Simulation summary

When GaSi2Se in P-3m1 is calculated with r²SCAN+rVV10, the formation energy from the elements is -0.3 eV atom⁻¹.
We ran r2SCAN on AgAuInSb in No. 156 and found that its formation energy from the elements is -0.1 eV atom⁻¹.
We ran r2SCAN on In3SnO6 in No. 206 and found that its formation energy from the elements is -1.7 eV atom⁻¹.
We ran PBEsol on Ni3B in No. 167 and found that its formation energy from the elements is -0.1 eV atom⁻¹. When Ni3B (orthorhombic, Pnma) is measured, the formation enthalpy is -88.9 kJ/mol (298 K).
When Cs2VSe3 in No. 63 is calculated with r2SCAN, the formation energy from the elements is -1.3 eV atom⁻¹.
When Sc2VC2 in No. 164 is calculated with r2SCAN, the formation energy from the elements is -0.6 eV atom⁻¹.
When SbAsTe3 in No. 160 is calculated with r²SCAN+rVV10, the formation energy from the elements is -0.1 eV atom⁻¹.
When Ba2AuP in No. 11 is calculated with r²SCAN+rVV10, the formation energy from the elements is -1.0 eV atom⁻¹.
When Mg2InO(OH)3 in P21/m is calculated with HSEsol, the formation energy from the elements is -1.8 eV atom⁻¹.
We ran r2SCAN on HfO2 in No. 12 and found that its formation energy from the elements is -3.7 eV atom⁻¹. Experimentally, HfO2 (monoclinic, P21/c) has a formation enthalpy of -1144.7 kJ/mol (298 K).
We ran PBEsol on ZrN in No. 194 and found that its formation energy from the elements is -1.9 eV atom⁻¹. In experiments on ZrN (Fm-3m), the formation enthalpy is -365.3 kJ/mol (298.15 K).
When InSbSe3 in No. 62 is calculated with HSE06+D3, the formation energy from the elements is -0.5 eV atom⁻¹.